Computed values

formula & space group & system & functional & remark & surface energy γ [J/m²] \\
\hline
tetragonal NbNi$_{2}$Al(110) slab & P4/mmm & 5.9 Å thick & HISS & doubtful: it includes the strain energy of another functional's geometry & 2.2 \\
monoclinic Al$_{5}$As$_{3}$Sb$_{2}$(010) slab & Cm & 6.2 Å thick & DFT-HSE06 & - & 0.7 \\
tetragonal ScCuOS(101) slab & P4/nmm & 13.2 Å thick & HISS & doubtful: it includes the strain energy of another functional's geometry & 0.2 \\
orthorhombic Hf$_{2}$TiN(100) slab & Immm & 11.3 Å thick & r2SCAN+D3(BJ)-ATM & - & 2.8 \\
monoclinic Rb$_{2}$Si$_{2}$Se$_{5}$(100) slab & C2/c & 7.9 Å thick & DFT-r2SCAN & doubtful: it includes the strain energy of another functional's geometry & 0.1 \\
UReB4 & Cmmm & (010) surface, 9.3 Å film & DFT-r2SCAN & - & 2.8 \\
monoclinic YbFeGe(010) slab & C2/m & 8.2 Å thick & DFT-PBEsol & - & 1.5 \\
tetragonal AgCl(100) slab & P4$_{2}$/mnm & 3.5 Å thick & HSE12 & doubtful: it includes the strain energy of another functional's geometry & 0.1 \\
rhombohedral Ga$_{3}$AlN$_{2}$P$_{2}$(11$\bar{2}$0) slab & R3m & 3.5 Å thick & PET-OMAD-S (machine-learned potential) & - & 0.5 \\
monoclinic K$_{2}$TeSe$_{3}$(001) slab & P2$_{1}$/c & 12.5 Å thick & DFT-r2SCAN & - & 0.1 \\
monoclinic WPt$_{3}$Ni(110) slab & C2/c & 8.4 Å thick & EAM (force field) & - & 2.4 \\
orthorhombic K$_{2}$Pd$_{3}$Se$_{4}$(110) slab & Fmmm & 5.5 Å thick & HISS & doubtful: it includes the strain energy of another functional's geometry & 0.7 \\
tetragonal MoRh$_{3}$Al$_{2}$(110) slab & P4/mmm & 8.1 Å thick & DFT-HSE06 & doubtful: it includes the strain energy of another functional's geometry & 2.4 \\
hexagonal Mo$_{4}$GaGeC$_{2}$(11$\bar{2}$0) slab & P$\bar{6}$m2 & 4.6 Å thick & DFT-HSE06 & doubtful: it includes the strain energy of another functional's geometry & 2.2 \\
orthorhombic MnCo(100) slab & Pmma & 9.7 Å thick & DFT (LDA) & doubtful: it includes the strain energy of another functional's geometry & 3.5 \\
tetragonal FeNi$_{5}$(101) slab & P4/mmm & 11.9 Å thick & HSEsol & doubtful: it includes the strain energy of another functional's geometry & 1.9 \\
tetragonal V$_{3}$Ga$_{2}$(100) slab & P4/mbm & 9.8 Å thick & BEEF-vdW & doubtful: it includes the strain energy of another functional's geometry & 2.3 \\
tetragonal Ru$_{2}$RhAl$_{3}$(110) slab & P4/mmm & 6.3 Å thick & DFT-PBEsol & - & 2.5 \\
orthorhombic TiSiGe(010) slab & Fdd2 & 4.3 Å thick & PET-OMat-S (machine-learned potential) & - & 1.4 \\
Pd2AuCu3 & P4/mmm & (110) surface, 6.4 Å film & PET-OMAD-S (machine-learned potential) & - & 1.5 \\
orthorhombic Ag$_{2}$HgGeS$_{2}$Te$_{2}$(110) slab & Fmm2 & 6.0 Å thick & DFT-HSE06 & doubtful: it includes the strain energy of another functional's geometry & 0.2 \\
rhombohedral TiV$_{2}$NiSi$_{2}$(11$\bar{2}$0) slab & R$\bar{3}$m & 3.7 Å thick & DFT-PBEsol & - & 1.7 \\
orthorhombic MnRh$_{6}$Al$_{5}$(010) slab & Cmmm & 6.3 Å thick & HSE12s & doubtful: it includes the strain energy of another functional's geometry & 2.3 \\
B11 TiAg(101) slab & - & 8.1 Å thick & DFT-HSE06 & doubtful: it includes the strain energy of another functional's geometry & 1.8 \\
hexagonal WPt$_{3}$(10$\bar{1}$0) slab & P6$_{3}$/mmc & 9.5 Å thick & SCAN+rVV10 & doubtful: it includes the strain energy of another functional's geometry & 2.2 \\
tetragonal Sc$_{2}$Zn(100) slab & I4/mmm & 9.8 Å thick & TM & doubtful: it includes the strain energy of another functional's geometry & 1.6 \\
YScInAl & F-43m & (110) surface, 12.5 Å film & r2SCAN+SOC & - & 1.1 \\
tetragonal FePdAl$_{2}$(110) slab & P4/mmm & 6.2 Å thick & DFT-r2SCAN & doubtful: it includes the strain energy of another functional's geometry & 1.7 \\
monoclinic Ir$_{3}$Se$_{2}$Te$_{4}$(110) slab & C2/m & 7.7 Å thick & N12 & doubtful: it includes the strain energy of another functional's geometry & 1.0 \\
tetragonal V$_{4}$FeGe$_{3}$(100) slab & I4/mcm & 9.4 Å thick & DFT-PBEsol & - & 2.8 \\
ScHfSn & P4/nmm & (100) surface, 10.5 Å film & r2SCAN+SOC & doubtful: it includes the strain energy of another functional's geometry & 1.7 \\
monoclinic PbSnSSe(010) slab & Cm & 12.6 Å thick & DFT-r2SCAN & - & 0.1 \\